Calculated properties

Crystal & Symmetry & System & Method & Remark & Result \\
\hline
clean Si(001)-2×1 & - & reaction BH3(g) → BH2* + H* (dissociative adsorption) at the two atoms of one dimer (bare Si and bare Si), 2.36 nm² cell & rev-vdW-DF2//r2SCAN+rVV10 & not checked against measurements & E$_{ads}$ before reaction (negative = bound) -1.95 eV; reaction energy from separated reactants to product -1.92 eV \\
gaseous MoCpMe⁻ & - & doublet, anion of: (cyclopentadienyl)(methyl)molybdenum & r2SCAN-D4//ωB97X-D3(BJ) & - & electronic energy of the sextet relative to the doublet -0.01 eV; E$_{el}$(quartet) − E$_{el}$(doublet) 0.28 eV \\
bare anatase TiO2(101) & - & ordered monolayer of the carboxylic acid C5H10O2 (R-COOH → RCOO* + H*, R = butyl, H* on a surface anion) & BEEF-vdW on rev-vdW-DF2 geometries & not checked against measurements; a small difference, which magnifies errors & grafting energy per additional molecule between grafting densities of 2.58 and 3.45 nm⁻² (negative = favourable) -1.0 eV \\
beta-Si$_{3}$N$_{4}$ & P6$_{3}$/m & germanium interstitial ($\mathrm{Ge_{i}}$), in the lowest-energy configuration along its migration path & HSE06 hybrid DFT & not checked against measurements & lowest eigenvalue of the elastic dipole tensor in charge state 0 (positive for lattice expansion) 3.1 eV; intermediate principal elastic dipole component, charge 0 (sign convention: positive = expansive) 9.6 eV; elastic dipole tensor, max. principal value (q = 0, > 0 for expansion) 9.6 eV \\
diffusion of the Co vacancy along the coincidence interface of Si-terminated CoSi2(111) with β-Si3N4(0001) & - & matched at 4:1 surface cells, rotated by 0°, Si3N4 strained by -1.2% and -1.2% & r2SCAN meta-GGA & this method missed its lab check; an idealized interface & point-defect segregation energy from bulk CoSi$_{2}$ (negative if exothermic) -0.85 eV \\
nickel silicide (NiSi) & Pnma & $\mathrm{He_{i}}$ migration, on the way He takes a site of Si and pushes that atom out, in the fastest direction, along [010], under 1 bar of He, as if the solution stayed dilute and no compound formed & RPBE + harmonic transition-state theory on rescaled r2SCAN geometries and vibrations & not checked against measurements & common logarithm of the permeability coefficient in atoms per metre per second at 100 °C -47.4; common logarithm of the permeability coefficient in atoms per metre per second at 400 °C -19.0; common logarithm of the permeability coefficient in atoms per metre per second at 800 °C -5.8 \\
isolated Li⁰–K⁰ atom pair & - & lowest-energy electronic state found & scalar-relativistic r2SCAN & - & energy separation of the two lowest-lying electronic configurations found at an internuclear distance of 2.4 Å 0.69 eV; energy separation of the two lowest-lying electronic configurations found at an internuclear distance of 2.6 Å 0.80 eV; energy separation of the two lowest-lying electronic configurations found at an internuclear distance of 2.8 Å 0.82 eV \\
distorted, bare (100) slab of cubic TaN & - & Cl atom (bonded to Hf, and to Ta of the surface; one of 4 alike) of intact adsorbed HfCl4, coverage = 0.65/nm2 & r2SCAN on r2SCAN+rVV10 geometries & the thin slab distorts; the surface is metastable, as it has a lower form & Bader effective charge of chlorine in the ground state -0.68 e; final-state partial charge on Cl from Bader analysis, including the charge of the core hole -0.05 e; increase in the adsorbate's Bader electron population with the core hole (an overestimate of the charge transfer) 0.59; full span of initial-state Cl 2p3/2 XPS shifts within the set of like atoms (highest − lowest) 0.13 eV \\